## amorphous SiO2 with one OH group to six Si (modelled as Si36O75H6), one CH4 molecule, at one cell's lowest site, centred 3.13 Å from the nearest atom of the undisturbed glass, closest contact H to O 2.43 Å
r2SCAN+rVV10 results
remark: not checked against measurements; the glass is a bond-switching model
solution energy (relative to the free gas, negative if bound): -0.27 eV
zero-point correction to the dissolution energy: 0.06 eV

## amorphous oxide with a metal composition of In:Ga:Zn = 1:1:2, O atom (bonded to 1 Ga and 3 Zn; 2.99 Å from the defect) at an O vacancy holding one H (charge +1; as H on metal; the missing O was bonded to 1 In, 1 Ga and 2 Zn; nearest metals Zn at 2.0 Å, Zn at 2.0 Å, In at 2.2 Å, Ga at 2.5 Å and Zn at 3.4 Å)
r²SCAN results
remark: such values missed their lab check; a learned potential made the glass
nuclear quadrupole coupling constant C_Q of ¹⁷O: 3.27 MHz
asymmetry parameter of the nuclear quadrupole interaction: 0.73

## amorphous InGaZnO4, In atom (neighbours O at 2.10, 2.10, 2.12, 2.21, 2.29 and 2.40 Å; nearest metal Ga at 2.90 Å), defect-free, melt-quenched sample 5
HSE06 ΔSCF on r2SCAN geometries results
remark: not checked against measurements; a learned potential made the glass
indium 3d core-level binding energy minus its mean value in the film without defects: 0.00 eV

## amorphous HfO2 with 6.7×10¹⁴ OH/cm², HfCl4 adsorbed on a full inhibitor layer of 2,2,6,6-tetramethyl-3,5-heptanedione (enol) (bound by Hthd + OH* → C11H19O2* + H2O; 1.7 per nm²), less one molecule per cell,, slab cell with a surface area of 1.19 nm²
HSE06-D3(BJ)//r2SCAN+rVV10 results
remark: not checked against measurements; one patch of a glass that a learned potential made
molecular adsorption energy (negative if bound): -3.01 eV

## the gas-phase reaction Ta(nPr)Cl4 → TaCl4 + nPr
PBE0-D3(BJ) results
enthalpy of bond dissociation at 298 K: 210.4 kJ mol⁻¹
reaction entropy at 298 K and 1 bar: 196 J/(mol K)

## Si substituting for Mo at the coincidence interface of tetragonal MoSi2(110) with Ta-terminated WC-type TaN(0001), one antisite atom per 0.71 nm², matched at 4:9 surface cells, rotated by 0.1°, TaN strained by 2.8% and 2.5%
RPBE results
remark: not checked against measurements; an idealized interface, with no sites tried inside the TaN
lowest segregation energy, referenced to a substitutional site in bulk MoSi2 (negative values favour segregation): -3.71 eV

## CH3CH(CH3)NCCH3 adsorbate on CoSi2(111), Si-terminated
rev-vdW-DF2 results
shortest interfacial C–Co bond, adsorbate C to surface Co: 1.93 Å
shortest interfacial N–Si bond, adsorbate N to surface Si: 1.83 Å
maximum C–C bond distance in the adsorbate: 1.53 Å
d_max(C-N) within the adsorbate: 1.48 Å

## gaseous InCl(PH3)⁻, doublet, anion of: chloro(phosphine)indium
ωB97X-D3(BJ) results
q_Hirshfeld(In): -0.43 e
q_Hirshfeld(Cl): -0.51 e
sum of Hirshfeld atomic charges over the phosphine ligand: -0.06 e
In Hirshfeld spin population: 0.89
Cl Hirshfeld spin population: 0.04
PH3 ligand spin population (Hirshfeld): 0.07

## zincblende GaP, vacant P site, charge 0, spin 1/2, about Cs symmetry, nucleus: P with 4 Ga at 2.35 to 2.37 Å, 2.36 Å from the atom with the most spin, mean of 2 alike
DD-PBE0 on HSE06 geometries results
remark: this charge is never the stable one
net unpaired spin inside the atomic Voronoi polyhedron: 0.036 electrons

## gaseous SnH2(NHMe2), name: (dimethylamine)dihydridotin
ωB97M-V//ωB97X-D3(BJ) results
Sn 5p contribution to the orbital from which the electron is removed in vertical ionisation: 57 %
Sn 5s contribution to the orbital from which the electron is removed in vertical ionisation: 23 %
H 1s contribution to the orbital from which the electron is removed in vertical ionisation: 17 %
hole-orbital RMS radius (vertical ionisation): 1.8 Å

## aqueous conversion of [Cu(C6H15NO3)(H2O)]⁺ (roughly tetrahedral, singlet, ligand bound by 2 alcohol OH and 1 amine N, protonated at alcohol O and coordinated alcohol O ×2) to [Cu(C6H15NO3)]⁺ (tetrahedral, singlet, ligand bound by 3 alcohol OH and 1 amine N, protonated at coordinated alcohol O ×3), balanced by liquid water; ligand, in any protonation state: triethanolamine
ωB97M-V/SMD//B3LYP-D4 with no outer waters results
remark: not checked against measurements
Gibbs energy change under standard-state conditions at 25 °C: 13.3 kJ mol⁻¹

## V_O–N complex near the a-HfO2/a-InGaZn4O7 interface, at a depth of 0.6 Å in amorphous InGaZn4O7 from interface 1
r²SCAN results
remark: one site in one model; a nearby site is lower; a lower state of another sort isn't counted; includes a wider rearrangement of the stack; a lower structure may be missing; not checked against measurements
energy gain on capture of a free N atom (positive if bound), Fermi level at the a-InGaZn4O7 valence band maximum: 1.76 eV
energy released on binding a free N atom, with the Fermi level at mid-gap of amorphous InGaZn4O7: 2.42 eV
binding energy of N relative to a free N atom (positive if bound), Fermi level at the CBM of amorphous InGaZn4O7: 4.11 eV

## rearranged form of amorphous SiO2 with OH, after replacing 1.4 OH per nm² by Cl, reaction OH(surface) + HCl(g) → Cl(surface) + H2O(g), 1.45 nm² cell
r2SCAN+rVV10 results
remark: not checked against measurements; one patch of a glass that a learned potential made
ΔEr averaged over coverage from 0 to this value: 0.19 eV
average ΔE of reaction over the coverage range from 0.7 per nm² to the present coverage: 0.19 eV

## rock salt GaN with Zn on 4.17% of the cation sites and Ta on 2.08% of the cation sites, stress-free, one quasi-random Ga45Zn2TaN48 cell
LDA results
remark: the same calculation in r2SCAN+rVV10 missed its lab check
relative energy with respect to the wurtzite phase: 819.5 meV per formula unit

## two H trapped at one O vacancy in amorphous In–Ga–Zn–O with an In:Ga:Zn cation ratio of 1:4:1, site average
HSE06 + transition-state theory with r2SCAN prefactors results
remark: a learned potential made the glass; not checked against measurements
log10 rate constant (s⁻¹) for the lowest-barrier conversion of two metal-bound H into one metal-bound H and a hydroxyl, q = 0, T = 100 °C: -0.5
log10 rate constant (s⁻¹) for the lowest-barrier conversion of two metal-bound H into one metal-bound H and a hydroxyl, q = 0, T = 250 °C: 3.4
log10 rate constant (s⁻¹) for the lowest-barrier conversion of two metal-bound H into one metal-bound H and a hydroxyl, q = 0, T = 400 °C: 5.6

## 3C-SiC, B dopant on a Si site, 3C polytype, charge 0, spin 1/2, about C3v symmetry, nucleus: Si with 4 C at 1.89 Å, 4.65 Å from the atom with the most spin, mean of 3 alike
DD-PBE0 on HSE06 geometries results
net unpaired spin inside the atomic Voronoi polyhedron: 0.005 electrons

## AlB2-type MgB2 (P6/mmm), r2SCAN structure
LAK results
ρλ along the a axis at constant λ: 8.79 ×10⁻¹⁶ Ω m²
resistivity–mean free path product for transport along c, constant-λ approximation: 10.9 ×10⁻¹⁶ Ω m²
product of bulk resistivity and electron mean free path ρ0λ (constant λ, conductivity averaged over directions): 9.40 ×10⁻¹⁶ Ω m²

## gas-phase reaction Hf(NMe2) → Hf + NMe2
a collision-limit estimate on ωB97M(2)//PBE0-D3(BJ) results
remark: not checked against measurements; spin-orbit coupling is treated only roughly
upper-limit estimate of log10(k∞ / s⁻¹) at T = 200 °C: -22.3
upper-limit estimate of log10(k∞ / s⁻¹) at T = 300 °C: -15.5
upper-limit estimate of log10(k∞ / s⁻¹) at T = 400 °C: -10.8

## pristine W(110), reaction SiMe2(nBu)(NMe2) → C8H20NSi* + H* (by C-H scission; SiMe2(nBu)(NMe2) = butyl(dimethylamino)dimethylsilane), slab cell with a surface area of 1.13 nm²
r2SCAN+rVV10 results
remark: crowded by its periodic images
QTAIM charge of the reacting W atom at the transition state: 0.22 e
QTAIM charge of the reacting C atom at the transition state: -1.01 e
QTAIM charge of the reacting H atom at the transition state: -0.10 e

## V_O in a-In-Ga-Zn-O (In:Ga:Zn = 5:1:3), 168-atom supercell, sample 5
DD-PBE0 + transition-state theory with r2SCAN prefactors results
remark: a learned potential made the glass; not checked against measurements
log10 of the defect diffusion coefficient in cm²/s for charge state +2 at 100 °C: -20.1
log10 of the defect diffusion coefficient in cm²/s for charge state +2 at 200 °C: -16.1
log10 of the defect diffusion coefficient in cm²/s for charge state +2 at 300 °C: -13.5
log10 of the defect diffusion coefficient in cm²/s for charge state +2 at 400 °C: -11.6

## Si dangling-bond site (backing atoms Si, Si, O) with incorporated fluorine in the vicinity of the interface of Al2O3 with (001)-oriented Si, interface 2 (lower Si(001) face in contact with Al2O3), 0.6 Å into the Si
HISS results
remark: one site in one model; the site was built around H, so may be tight; a lower structure may be missing; not checked against measurements
passivation energy relative to F2 molecules (negative if exothermic) with the Fermi level at Si midgap: -5.54 eV
ΔE_rxn for passivation (HF in, 1/2 H2 out, EF at Si midgap, neg. = exothermic): -2.50 eV

## amorphous In-Ga-Zn oxide (In:Ga:Zn = 1:3:2), O atom (bonded to 2 Ga and 1 Zn; 2.80 Å from the defect) at an O vacancy holding one H (charge +1; as H on metal; the missing O was bonded to 1 In and 3 Ga; nearest metals Ga at 1.6 Å, Ga at 2.3 Å, In at 2.4 Å, Ga at 2.5 Å and Ga at 3.1 Å)
HSE06 on r2SCAN geometries results
remark: such values missed their lab check; a learned potential made the glass
nuclear quadrupole coupling constant C_Q of ¹⁷O: 4.78 MHz

## AlNi (#221), Sn diffusion via vacancies, Al-substitutional, in a pair with V_Al, rich limits at Δμi = 0 or zero vacancy formation energy, whichever is reached first, without other compounds
RPBE on r2SCAN geometries results
remark: the same calculation in r2SCAN missed its lab check; an upper bound; diffusion in real samples may be far faster
activation energy of diffusion with equilibrium vacancies, Ni-rich: 2.27 eV
activation energy of diffusion with equilibrium vacancies, Al-rich: 3.32 eV

## substitutional Sb on one Si site 1.4 Å below the Si-terminated NiSi2(111) surface
rev-vdW-DF2 results
remark: this method missed its lab check on pure metals; metastable, as the impurity lies lower away from the site
substitution energy E_sub with SbH3 gas minus 3/2 H2 as the Sb reservoir and solid Si as the Si reservoir: 0.33 eV
solute segregation energy (zero at the corresponding site 4.6 Å deep, negative where this site is more stable): 0.04 eV

## polar orthorhombic (Pca21) ZrO2 with Ce on 6.25% of the cation sites, (001) film, εxx = εyy = -1%, single SQS cell (Zr30Ce2O64)
r2SCAN+rVV10 results
remark: not checked against measurements
unit-cell parameter a: 5.236 Å
b: 5.037 Å
c lattice parameter: 5.145 Å

## Cu interstitial in a-GeSe, +1 charge state, Fermi level at the middle of the gap, averaged over supercells using the most stable site in each
r²SCAN results
remark: not checked against measurements; a learned potential made the glass
insertion energy relative to bulk Cu: 0.04 eV
solution energy relative to a free Cu atom: -3.86 eV

## zinc-blende ZnS(110), with one H2S for each top Zn, a third of them split into SH and H
r2SCAN+rVV10 results
remark: the surface is metastable, as it has a lower form; a thin slab's edges, which may be those of its other face
valence-band maximum (VBM) referenced to the vacuum level: -5.60 eV
conduction-band minimum (CBM) referenced to vacuum: -2.56 eV

## amorphous oxide with a metal composition of In:Ga:Zn = 2:2:1, Ga atom (bonded to 5 O at 1.84 to 2.08 Å), defect-free, melt-quenched sample 4
r²SCAN results
remark: such values missed their lab check; a learned potential made the glass
quadrupole interaction constant C_Q of the ⁷¹Ga nucleus: -12.8 MHz
asymmetry parameter of the nuclear quadrupole interaction: 0.61

## ligand substitution [Sn(H2O)5]²⁺ + H2PO4⁻ ⇄ [Sn(H2PO4)(H2O)4]⁺ + H2O in aqueous medium, ligand, in any protonation state: phosphate
r2SCAN-D4/SMD//B3LYP-D4 with no outer waters results
remark: the same calculation in ωB97M-V/SMD missed its lab check; the method's mean absolute error on like measurements is 8.8 log units
log K for binding at 25 °C: 8.3

## clean RuAl(110) slab, surface Al atom (bonded to 6 Ru and 3 Al, and to Zn of the adsorbate; 0.1 Å below the adsorbate-free surface's top heavy atom; one of 2 alike) beside intact adsorbed ZnEt2, adsorption density 1.00 nm⁻²
r2SCAN ΔSCF on r2SCAN+rVV10 geometries results
remark: its lab check passed, but had no case like this; at best metastable, as a reacted form is lower
Al 2p3/2 relative binding energy (substrate line set to zero): -0.05 eV
initial-state Al 2p3/2 chemical shift referenced to the substrate signal: 0.14 eV
ΔBE_final(Al 2p3/2) vs. substrate peak: -0.19 eV

## Al0.75Sc0.25N (wurtzite), La content 8.33% of cation sites, (0001) film, εxx = εyy = +1%, single SQS cell (Al32Sc12La4N48)
r2SCAN+rVV10 results
effective coordination of Al atoms: 3.9
mean bond distance of Al to its bonded neighbours: 1.920 Å
effective coordination of La atoms: 4.1
mean bond distance of La to its bonded neighbours: 2.336 Å
effective coordination of Sc atoms: 4.0
mean bond distance of Sc to its bonded neighbours: 2.103 Å

## Zr-doped rutile TiO2 (1 Zr replacing Ti in 8 formula units), (001)-oriented film under 0% biaxial strain, space group C2/m
LDA results
remark: not checked against measurements
energy cost of straining the stress-free cell: 0.0 meV per formula unit
average in-plane stress (tensile positive): 0.0 GPa